Ag12In3Au (Fmm2) was studied in HSE06 (remark: doubtful: it includes the strain energy of another functional's geometry), where its energy of mixing ΔE<sub>mix</sub> (reference states: Ag<sub>3</sub>In and Ag<sub>3</sub>Au, both in space group Pmmn) equals -1.494 meV atom⁻¹.
Within PET-OMat-S (machine-learned potential), Ni<sub>6</sub>CoHf<sub>2</sub> (C2/m) is found to have a lowest zone-center optical phonon frequency (negative if imaginary) of 89.20 cm⁻¹.
A neutral titanium-on-scandium antisite in Ti<sub>2</sub>ScLiO<sub>6</sub> (Pmc2<sub>1</sub>) (40-atom cell, chemical potentials of the pure elements) was studied in PBEsol, where its E<sub>form</sub> equals 2.19 eV.
Within N12-SX, a sheet of Hf3ZrS8 is found to have a conduction band minimum below the vacuum level of 4.84 eV.